formula & symmetry & system & theory & lattice part of the thermal conductivity parallel to c at 300 K (Boltzmann transport theory, HSE06 hybrid DFT) [W/m·K] \\
\hline
monoclinic Ti$_2$La$_2$O$_7$ & - & temperature: 300 & DFT-HSE06 & 1.08 \\
CrCaKO$_4$F & P2$_1$/c & temperature: 300 & DFT-HSE06 & 1.00 \\